amorphous HfO2 film surface with an areal OH density of 6.7/nm², tetrakis(dimethylamido)molybdenum adsorbed, 1.19 nm² cell, gas at 10 Pa by transition-state theory on optB88-vdW//r2SCAN+rVV10 (remark: not checked against measurements; a structure isn't fully relaxed; one patch of a glass that a learned potential made) => log10 of the equilibrium fractional coverage by the intact molecule, ignoring reactions (250 °C) -7.2
bare (100) face of TiN, reaction Ru(EtCp)2 → C14H17Ru* + H* (by C-H scission, on the surface's metal atoms; Ru(EtCp)2 = bis(ethylcyclopentadienyl)ruthenium) at a full inhibitor layer of 1-octanethiol (bound by OctSH → C8H17S* + ½ H2; 5.6 per nm²), 1.78 nm² cell, gas at 10 Pa by transition-state theory on optB88-vdW//r2SCAN+rVV10 (remark: not checked against measurements; from a constrained structure, not a true saddle; its electronic state is in doubt; the final products' energy is unknown; with estimated vibrations) => log10 of the net rate per site in s⁻¹, ignoring competing reactions (150 °C) -77.4, log10 of the net rate per site in s⁻¹, ignoring competing reactions (250 °C) -62.8, log10 of the net rate per site in s⁻¹, ignoring competing reactions (350 °C) -52.8
amorphous SiO2 film surface with an areal OH density of 4.1/nm², reaction O-H* + HfCl4 → O-HfCl3* + HCl at a full inhibitor layer of benzoic acid (bound by PhCOOH + OH* → C7H5O2* + H2O; 3.4 per nm²), 1.45 nm² cell, gas at 10 Pa by transition-state theory on rev-vdW-DF2//r2SCAN+rVV10 (remark: not checked against measurements; one patch of a glass that a learned potential made; the slab has a lower form; with estimated vibrations) => log10 of the net rate per site in s⁻¹, ignoring competing reactions (150 °C) -13.8, log10 of the net rate per site in s⁻¹, ignoring competing reactions (250 °C) -11.4, log10 of the net rate per site in s⁻¹, ignoring competing reactions (350 °C) -9.7
clean ruthenium (0001) surface, bis(cyclopentadienyl)dimethylhafnium adsorbed on a full inhibitor layer of bis(dimethylamino)dimethylsilane (bound by SiMe2(NMe2)2 → SiC6H17N2* + ½ H2; 1.9 per nm²), less one molecule per cell,, 1.57 nm² cell by r2SCAN+rVV10 (remark: not checked against measurements) => molecular adsorption energy (negative if bound) -1.52 eV
clean tungsten (110) surface, reaction [C4H9S]* + Ta(NMe2)5 → NMe2* + [C4H9S]Ta(NMe2)4 (Ta(NMe2)5 = pentakis(dimethylamido)tantalum) at a full inhibitor layer of butanethiol (bound by BuSH → C4H9S* + ½ H2; 6.1 per nm²), less one molecule per cell,, 1.48 nm² cell by optB88-vdW//r2SCAN+rVV10 (remark: not checked against measurements; an inhibitor lifts off the surface, over an unknown barrier; from a constrained structure, not a true saddle; the reference layer relaxed to a lower form) => transition-state energy (relative to the separated reactants) 7.46 eV, activation barrier (from the adsorbed state) 8.36 eV
clean copper (111) surface, reaction Ru(EtCp)2 → C14H17Ru* + H* (by C-H scission; Ru(EtCp)2 = bis(ethylcyclopentadienyl)ruthenium) at a full inhibitor layer of 1,2,4-triazole (bound by triazole → C2H2N3* + ½ H2; 5.4 per nm²), 1.48 nm² cell, gas at 10 Pa by transition-state theory on optB88-vdW//r2SCAN+rVV10 (remark: not checked against measurements; a lower path may exist; the inhibitors move aside, over an unknown barrier; with estimated vibrations) => Arrhenius activation energy of the reaction from the adsorbed state (250 °C) 2.11 eV, log10 of the rate constant of the reaction from the adsorbed state in s⁻¹ (250 °C) -6.5, log10 of the reverse rate constant in s⁻¹ (250 °C) 6.1, log10 of the reaction probability per collision (250 °C) -15.3